| Crystal | Space group | lab value | Functional | Formation energy per atom [eV atom⁻¹] |
|---|---|---|---|---|
| beta-silver molybdate | - | formation enthalpy = -840.6 kJ/mol (298.15 K) | GGA-PBE | -1.17 |
| VF4 (vanadium tetrafluoride) | P2_1/c, monoclinic | formation enthalpy = -321 kcal/mol (298 K) | r²SCAN+U | -2.99 |